First-principles data

transition-state theory on r2SCAN+rVV10 predicts that the reaction Ru(dmbd)(CO)3 → C9H9O3Ru* + H* (by C-H scission; Ru(dmbd)(CO)3 = tricarbonyl(2,3-dimethylbutadiene)ruthenium) at a full inhibitor layer of butylphosphonic acid (bound by BuPO3H2 → PC4H10O3* + ½ H2; 5.7 per nm²), less one molecule per cell, on Ru(0001) (clean surface) (1.57 nm² supercell, gas pressure 10 Pa) (remark: not checked against measurements; from a constrained structure, not a true saddle; the final products' energy is unknown; the reference layer relaxed to a lower form; with estimated vibrations) has a log10 of the site-normalized net reaction rate in s⁻¹ at 150 °C, with competing channels neglected of -40.5, a log10 of the site-normalized net reaction rate in s⁻¹ at 250 °C, with competing channels neglected of -33.3 and a log10 of the site-normalized net reaction rate in s⁻¹ at 350 °C, with competing channels neglected of -28.4.
HSE06 ΔSCF on r2SCAN+rVV10 geometries gives a C atom (bonded to H, 2 C and Sc; one of 15 alike) of gaseous tris(cyclopentadienyl)scandium (ScCp3) (free molecule) (remark: its lab check passed, but lacked some of these elements) a C 1s binding energy (referenced to the vacuum level, calibrated to one measured line) of 289.64 eV and a carbon 1s core-electron binding energy shift (ΔCEBE) from C bonded to 4 H in gaseous CH4 of -1.20 eV.
ωB97M-V//PBE0-D3(BJ) predicts that the gas-phase reaction WO2(OiPr)2 → WO2(OH)(OiPr) + propene (remark: not checked against measurements) has a reaction enthalpy at 298 K of 73.9 kJ/mol, a ΔG_rxn at 298 K and 1 bar of 18 kJ/mol, a ΔG_rxn at 500 K and 1 bar of -22 kJ/mol and a ΔG_rxn at 700 K and 1 bar of -63 kJ/mol.
LAK on r2SCAN geometries predicts that an O atom (bonded to 2 In and 1 Ga; 3.69 Å from the defect) at interstitial H (charge +1; as a hydroxyl; nearest metals Ga at 2.3 Å, Ga at 2.5 Å, Zn at 2.6 Å, In at 2.7 Å and Zn at 3.2 Å) in amorphous In-Ga-Zn-O (In:Ga:Zn = 2:2:1) (remark: such values missed their lab check; a learned potential made the glass) has a nuclear quadrupole coupling constant C_Q of ¹⁷O of 2.52 MHz.
B2GP-PLYP-D3(BJ)//ωB97X-D3(BJ) predicts that the TeO⁺ + F + 2e⁻ channel in electron ionization of gaseous TeOF (remark: not checked against measurements) has a reaction threshold energy from thermochemistry at 0 K of 12.71 eV.
DFT (LDA) gives polar Pca2₁ orthorhombic Hf0.5Zr0.5O2 ((101) film, +2% biaxial strain, Hf16Zr16O64 SQS cell, single domain, axis 1 = long axis, axis 3 ∥ P (fluorite reference)) (remark: not checked against measurements) a piezoelectric stress coefficient e33 of -1.54 C m⁻², a piezoelectric stress coefficient e31 of -1.72 C m⁻², a piezoelectric stress coefficient e32 of -1.46 C m⁻², a piezoelectric stress coefficient e15 of -0.21 C m⁻² and a piezoelectric stress coefficient e24 of 0.83 C m⁻².
ωB97M-V//ωB97X-D3(BJ) gives the gas-phase dissociative ionization e⁻ + ZnMe2(NMe3) → ZnMe2 + NMe3⁺ + 2 e⁻ (remark: not checked against measurements) a reaction threshold energy from thermochemistry at 0 K of 8.12 eV.
r2SCAN+rVV10 predicts that the reaction O(surface) + 2 HF(g) → 2 F(surface) + H2O(g) on restructured surface of fluorine-containing amorphous Al2O3 following exchange of 5.4 oxygen atoms per nm² for 2 F apiece (1.11 nm² surface cell) (remark: not checked against measurements; a rebuilt layer, which a real surface needn't reach; one patch of a glass that a learned potential made) has an integral reaction energy at this coverage, averaged from zero coverage of -1.59 eV and a mean energy of reaction for raising the coverage from 3.6 per nm² to this value of -1.53 eV.
DD-RSH-CAM predicts that the P interstitial in B3 aluminium arsenide (remark: the guest may have taken a host atom's site; this charge state isn't settled) has a d_min(P–As), q = +2 of 2.32 Å.
DFT (r2SCAN) predicts that a Ge–O defect pair (Ge_Ga–O_N) in α-gallium mononitride (minimum-energy configuration at every charge state) (remark: not checked against measurements) has a minimum principal component of the elastic dipole tensor for q = 0 (positive = expansive) of 1.6 eV, an intermediate principal elastic dipole component, charge 0 (sign convention: positive = expansive) of 2.5 eV and a largest eigenvalue of the defect force-dipole tensor at charge 0 (positive when the defect expands the lattice) of 13.0 eV.
B2GP-PLYP-D3(BJ)//ωB97X-D3(BJ) predicts that gas-phase B(SH)3 fragmentation yielding B(SH)2 and SH (remark: not checked against measurements) has a D_0 of 4.25 eV.
B2GP-PLYP-D3(BJ)//ωB97X-D3(BJ) gives the gas-phase dissociative ionization e⁻ + NiCl2(OMe2) → NiCl(OMe2) + Cl⁺ + 2 e⁻ (remark: not checked against measurements; the double hybrid and the other functionals disagree) a reaction threshold energy from thermochemistry at 0 K of 15.71 eV.
LAK on r2SCAN geometries gives an O atom (bonded to 1 In and 3 Zn; 2.70 Å from the defect) at an O vacancy holding two H (charge +2; as one H on metal and a hydroxyl; the missing O was bonded to 2 In, 1 Ga and 1 Zn; nearest metals Ga at 2.0 Å, In at 2.2 Å, Zn at 2.5 Å, In at 2.5 Å and Zn at 3.2 Å) in a-InGaZnO4 (remark: such values missed their lab check; a learned potential made the glass) a nuclear quadrupole coupling constant C_Q of ¹⁷O of -2.26 MHz.
LDA on r2SCAN+rVV10 geometries gives a short-circuited CoSi2(001)/Hf0.5Zr0.5O2(001)/CoSi2(001) capacitor with a ferroelectric Pca2_1 film and Si-terminated electrodes (10-cation-layer single-domain film, chemically ordered alloy, fluorite-type CoSi2 electrodes strained to match it, atomically abrupt interfaces, cubic fluorite as the polarization reference) (remark: the same calculation in r2SCAN+rVV10 missed its lab check; the electrode is strained by up to 5.1%; includes any change in the interface's bonding) an n-type Schottky barrier for P away from the electrode relative to P toward it of 0.02 eV.
DFT (r2SCAN) predicts that NiAl (nickel monoaluminide) [Pm-3m] (shear plane (112), shear direction [-1-11], remaining stresses zero) has an energy increase ΔE relative to the unsheared crystal at 21% shear strain of 55.7 meV atom⁻¹, an energy increase ΔE relative to the unsheared crystal at 24.5% shear strain of 71.8 meV atom⁻¹, an energy increase ΔE relative to the unsheared crystal at 28% shear strain of 89.2 meV atom⁻¹, an energy increase ΔE relative to the unsheared crystal at 31.5% shear strain of 107.9 meV atom⁻¹, an energy increase ΔE relative to the unsheared crystal at 35% shear strain of 127.6 meV atom⁻¹ and an energy increase ΔE relative to the unsheared crystal at 38.5% shear strain of 148.5 meV atom⁻¹.
rev-vdW-DF2 predicts that adsorbed Al(N(CH3)2)2F on the Al–Ir-terminated (110) surface of IrAl has an adsorption-induced change in zero-point energy of 0.06 eV, a sum of net atomic Bader charges over the adsorbate of -0.24 e, an adsorption-induced work function change at a coverage of one adsorbate per 1.02 nm² of -0.59 eV and a harmonic ν_max of the adsorbate of 2999 cm⁻¹.